First-principles data

Within ωB97M-V//ωB97X-D3(BJ), gaseous CuCp(C2H4) (name: (cyclopentadienyl)(ethylene)copper) (remark: not checked against measurements; the ion is at best metastable) is found to have a VDE of the rearranged anion of 0.74 eV. the gas-phase dissociative ionization e⁻ + CFClI → CClI⁺ + F + 2 e⁻ was studied in ωB97M-V//ωB97X-D3(BJ) (remark: not checked against measurements), where its thermochemical reaction threshold ΔE(0 K) equals 12.89 eV. Within rev-vdW-DF2//r2SCAN+rVV10, the reaction O-Zr(NMe2)3* + O3 → O-Zr(NMe2)2(NMeCH2-OOOH)* (oxidant's insertion; following O-H* + Zr(NMe2)4 → O-Zr(NMe2)3* + HNMe2; the grafted Zr is bonded to two O of the surface) on hydroxylated m-ZrO2(-111) with 4.5 bridging OH groups per nm² (1.33 nm² surface cell) (remark: not checked against measurements; a higher saddle may lie on the way; a lower path may exist; an electron probably moves on adsorption; one determinant describes ozone poorly; the surface has already gained unpaired spins) is found to have a transition-state energy relative to the adsorbed state of 1.00 eV. Within BEEF-vdW on rev-vdW-DF2 geometries, an ordered monolayer of the alcohol C8H18O (R-OH → RO* + H*, R = octyl, H* on a surface anion) on bare monoclinic HfO2(001) (2.53 molecules per nm², 2 per cell) (remark: this kind of calculation missed its lab check; such changes were mostly too negative) is found to have a WF shift vs. uncoated substrate (flat-band vacuum-level step) of -0.99 eV. The etch step (*Ge)2(*GeCl)GeCl + MeOH(g) → (*Ge)2(*GeCl)Ge(OCH3) + HCl(g) (MeOH replacing Cl) on (2×1)-reconstructed Ge(100) surface with each dimer atom capped by a single Cl (1.28 nm² surface cell) was studied in RPBE//r2SCAN+rVV10 (remark: r2SCAN+rVV10 missed its lab check on barriers; the saddle may be that of another motion), where its intrinsic activation barrier (referenced to the adsorbed reactants) equals 0.65 eV, its ΔETS vs. isolated reactants equals 1.03 eV, its E(TS) − E(adsorbed products) equals 0.36 eV and its maximum energy increase from any state to any later state along the reaction path, counting desorption equals 1.10 eV. YCoIn5 (P4/mmm) (r2SCAN structure) was studied in PBEsol + Boltzmann transport with a constant mean free path (remark: the same calculation in r2SCAN missed its lab check), where its weak-field ordinary Hall coefficient at 295 K with the magnetic field along the a axis equals 2.97 ×10⁻¹⁰ m³/C, its initial slope dρ_H/dB of the ordinary Hall resistivity at 295 K for B ∥ c (negative if electron-like) equals -2.62 ×10⁻¹⁰ m³/C and its ordinary Hall coefficient R0 in the weak-field limit at 295 K, averaged over directions (negative for electron-like carriers) equals 1.10 ×10⁻¹⁰ m³/C. the reaction TaCp(CO)4(g) + 2 SiH4(g) → TaSi2(s) + 5/2 C2H2(g) + 4 CO(g) + 4 H2(g) was studied in ωB97M(2) with measured sublimation enthalpies and rev-vdW-DF2's formation energy of the solid (remark: the same calculation in ωB97M-V missed its lab check), where its reaction enthalpy at 298 K equals 5.89 eV. wurtzite-type GaN with calcium substituted on 33.3% and niobium on 16.7% of the cation sites (unstressed single-domain crystal, disorder represented by a single Ga24Ca16Nb8N48 quasirandom cell) was studied in DFT (LDA) (remark: not checked against measurements), where its stiffness coefficient C11 equals 190 GPa, its stiffness coefficient C12 equals 107 GPa, its stiffness coefficient C13 equals 93 GPa, its stiffness coefficient C33 equals 129 GPa and its stiffness coefficient C44 equals 52 GPa. Within hybrid DFT (HSE06), a vacant O site with 2 additional H near the a-SiO2/a-InGaZnO4 interface (model #2) (5.7 Å into the a-SiO2 from interface 2) (remark: one site in one model; the passivant doesn't stay bonded at the defect; includes a wider rearrangement of the stack; an unsure charge correction; not checked against measurements) is found to have a reaction energy for defect passivation using H2 molecules as source or sink of atoms, Fermi level at the middle of the amorphous InGaZnO4 band gap (exothermic negative) of -3.11 eV. MoO2Cl2 adsorbed on fluorinated β-Ga2O3(010), with 2.9 terminal F and 8.7 bridging F per nm² (coverage 0.73 per nm², intact) was studied in r2SCAN+rVV10 (remark: the surface is metastable, as it has a lower form), where its shortest Cl-Ga bond length between adsorbate and surface equals 2.55 Å, its shortest Mo-F bond length between adsorbate and surface equals 2.10 Å, its shortest O-Ga bond length between adsorbate and surface equals 1.96 Å, its largest Δd(Mo-Cl) on adsorption equals 0.134 Å and its largest Δd(Mo-O) on adsorption equals 0.075 Å. the Mo_6 cluster on a 1T-SnS2 monolayer (without surface reaction) was studied in HSE06+D3(BJ)//r2SCAN+rVV10 (remark: the same calculation in r2SCAN+rVV10 missed its lab check; rests on an intact structure that is metastable against reacting with the surface; the program warned about an electronic state; the flat form isn't level), where its energy of the heaped or upright form less the flat-lying form equals -1.77 eV. Within r2SCAN on HSE06 geometries, B on C's site next to F on C's site in 4H-SiC (P63mc) (4H polytype, charge +1, spin 1/2, on the quasi-cubic site of C and the quasi-cubic site of C, about C1 symmetry, nucleus: Si with 4 C at 1.87 to 1.89 Å, 2.91 Å from the atom with the most spin) (remark: this charge is never the stable one) is found to have an integrated spin magnetization in the atom's Voronoi volume of 0.018 electrons. Within RPBE on rescaled r2SCAN geometries, an additional H atom in a-MoN (in one cell, at the most stable site, with nearby atoms N 1.03, N 2.16, Mo 2.34 Å away, without zero-point energy) (remark: not checked against measurements; a learned potential made the glass) is found to have a solution energy E_sol at the lowest-energy site (per atom, referenced to H2 gas) of -0.20 eV. t-phase HfO2 (P42/nmc) with 3.12% Mg (cation-site basis) and 1.56% compensating O vacancies (O-site basis) (on a (001) polar-phase template at 0% epitaxial strain, in its own energetically favored orientation, one Hf31MgO63 quasirandom configuration) was studied in r2SCAN+rVV10 (remark: not checked against measurements; the tetragonal cell is distorted, and is tetragonal only on average; the atoms moved further after the cell was relaxed, which leaves some stress), where its ε∞ (mean) equals 4.65. Within RPBE, the Al adatom on the Lu-terminated C15 Al2Lu(100) surface (lowest-energy termination, no surface reconstruction) (remark: the same calculation in r2SCAN missed its lab check on pure metals' adatoms; this ideal face wouldn't be stable in equilibrium) is found to have an activation energy for migration along the slower of two orthogonal surface axes of 0.90 eV and a diffusion barrier along the faster of two orthogonal surface directions of 0.80 eV. Within r2SCAN+rVV10, bare Pt(111) following bromine adsorption, 15.0 × 10¹⁴ cm⁻² Br added (0.80 nm² surface cell) (remark: a rebuilt layer, which a real surface needn't reach; r2SCAN+rVV10's magnetism here may be an artefact; this method missed its lab check on level shifts) is found to have an E_vac − EF of 6.33 eV and a work function shift with respect to the unmodified surface of 0.53 eV.